Calculated properties

IrZn4 (#194) was studied in the learned potential PET-MAD, at its own relaxed structure and not DFT's, where its volume in a learned potential, at its own relaxed structure equals 14.43 Å³ per atom, its formation energy in a learned potential, at its own relaxed structures equals -0.174 eV per atom and its energy above rivals in a learned potential, at its own relaxed structures equals 105 meV per atom.
Within r2SCAN+U, Cu2FeSc3O7 (#160) is found to have a bulk modulus of 165 GPa.
InTaN (#26) was studied in DFT (r2SCAN), where its volume equals 16 Å³/atom.
Ni2Pd3 (#123) was studied in DFT (r2SCAN), where its energy of formation equals 0.0 eV/atom.
CuZrO3 (P21/c) was studied in DFT (r2SCAN), where its largest atomic moment equals 0.59 μB, its magnetisation equals 0.00 T and its lead of parallel spins over the best other order equals -84 meV per magnetic atom.
Within DFT (r2SCAN), Ni6AlSi (#225) is found to have a largest atomic moment of 0.25 μB, a magnetisation of 0.16 T, a size of the spin polarisation at Fermi level of 67 % and a lead of parallel spins over the best other order of 9 meV per magnetic atom.
Within r2SCAN+rVV10, Hf2PNS (P21/m) is found to have a volume of 17 Å³/atom.
Within r2SCAN+rVV10, Cr6SbSe5 (P-62m) is found to have a density of 5.92 g/cm³, an energy above competing phases of 59 meV/atom, a cohesive energy of 3.80 eV/atom and a states at Fermi level of 0.27 per eV per atom.
Within DFT (r2SCAN), LiBiO3 (#148) is found to have an energy of formation of -1.3 eV/atom.
VN2O7 (P21/c) was studied in r2SCAN+U+rVV10, where its energy of formation equals -1.0 eV/atom.
CoAlB (#189) was studied in DFT (r2SCAN), where its energy of formation equals -0.3 eV/atom.
Na2Ti2NbTe5 (#25) (double counting: fixed, bands: pbesol, kelvin: 600) was studied in PBEsol+DMFT at 600 K with a fixed double counting, paramagnetic, where its paramagnet's gap by DMFT equals 0.0 eV, its mass enhancement by DMFT equals 1.76, its electronic heat capacity coefficient γ by DMFT, per formula unit equals 35.4 mJ/(mol K²), its paramagnet's largest lasting local moment along one axis by DMFT equals 0.78 μB and its largest instantaneous local moment along one axis by DMFT equals 1.79 μB.
MnFeGe2 (#31) was studied in DFT (r2SCAN), where its largest atomic moment equals 3.06 μB, its magnetisation equals 0.97 T, its size of the spin polarisation at Fermi level equals 39 % and its lead of parallel spins over the best other order equals 11.4 meV per magnetic atom.
Cr2Cu5Ga3 (#11) was studied in DFT (r2SCAN), where its density equals 8.21 g/cm³, its energy above competing phases equals 32 meV/atom, its cohesive energy equals 3.57 eV/atom and its states at Fermi level equals 0.31 per eV per atom.
YBiS3 (#5) (non-spin-polarized) was studied in r2SCAN+rVV10, where its volume equals 23 Å³/atom.
Na2NbSe3 (#2) was studied in DFT (r2SCAN), where its strongest hopping in the frontier d bands equals 0.751 eV, its spread of the frontier d orbitals' levels equals 0.05 eV, its width W of the frontier d bands equals 2.09 eV and its dimensions in which the strong hoppings join the ions equals 0.00.
Within the RPA on formation and cohesion (on r2SCAN's orbitals), SnS3 (#11) is found to have a cohesive energy by the RPA of 3.24 eV per atom.
Within DFT (r2SCAN), BaB2C4 (#40) is found to have a density of 3.69 g/cm³, an energy above competing phases of 1 meV/atom, a cohesive energy of 6.71 eV/atom and a states at Fermi level of 0.00 per eV per atom.
Within DFT (r2SCAN), LaNiMn2N3 (#71) is found to have a calculated band gap of 0.0 eV.
Within DFT (r2SCAN), a (001)-oriented surface of MnRu2Ga2Ge (#99) is found to have a surface energy of 1.2 J/m2.
AgInO(AsO4) (#2) was studied in r2SCAN+rVV10, where its energy of formation equals -1.2 eV/atom.
Fe3Ir4Ga (#131) was studied in DFT (r2SCAN), where its largest atomic moment equals 3.39 μB, its magnetisation equals 0.00 T, its size of the spin polarisation at Fermi level equals 0.00 % and its lead of parallel spins over the best other order equals -91 meV per magnetic atom.
Within r2SCAN+rVV10, SiSb4 (#13) is found to have a volume of 29 Å³/atom.
Within hybrid DFT (HSE06), HgMnS2 (#160) is found to have a calculated least direct gap of 1.63 eV.